DFT results

HfWO4 (P21), (100) surface, 9.9 Å film
functional: DFT-PBE
calculated band gap: 0.28 eV

Nb₆AsP₅ (Imm2, #44)
functional: DFT-PBEsol
mean atomic volume: 15.8 Å³ per atom

ordered GaP₀.₂As₀.₈ (Cm, #8), neutral point defect V_As (site 1 of 4), 30-atom cell
functional: DFT (LDA)
remark: doubtful
total magnetic moment per cell: 0.001 Bohr magnetons
maximum site-projected spin moment: 0.000 Bohr magnetons

Zn₃Hg₂CdSe₆ (Cm, #8), (010) surface, 6.3 Å film
functional: PBEsol+D3
EA: 4.42 eV

ordered Sn₀.₅Ge₀.₅Sb₂Te₄ (Cm, #8), freestanding sheet, 1 layer
functional: DFT (LDA)
remark: doubtful
ionization potential: 5.21 eV

Zr2CSe (R-3m), Pb substituting for Zr, 1 in 14
functional: PET-OMAD-S (machine-learned potential)
ΔE_sub: 4.71 eV

Al₃CuNiIr (P4mm, #99), (110) surface, 8.4 Å film
functional: BLYP
remark: doubtful: it includes the strain energy of another functional's geometry
surface energy σ: 0.94 J/m^2

SnCSi₆ (Pm, #6)
functional: GFN1-xTB (tight binding)
mean atomic volume: 19.5 Å³ per atom